DFT results

## Ti$_{5}$Cu$_{4}$B$_{8}$ (#71)
r2SCAN, quasi-harmonic to first order results
mean Grüneisen parameter at 300 K by r2SCAN: 1.57
thermal pressure coefficient at 300 K by r2SCAN: 4.66 MPa/K

## FeAlN$_{2}$ (#115)
r2SCAN, quasi-harmonic to first order results
mean Grüneisen parameter at 300 K by r2SCAN: 0.55
thermal pressure coefficient at 300 K by r2SCAN: 1.43 MPa/K

## MgAl$_{2}$Nb$_{4}$O$_{10}$ (#58)
r2SCAN, quasi-harmonic to first order results
mean Grüneisen parameter at 300 K by r2SCAN: 0.85
thermal pressure coefficient at 300 K by r2SCAN: 2.24 MPa/K

## RhBO3 (P63/m)
r2SCAN, quasi-harmonic to first order results
mean Grüneisen parameter at 300 K by r2SCAN: 0.54
thermal pressure coefficient at 300 K by r2SCAN: 1.32 MPa/K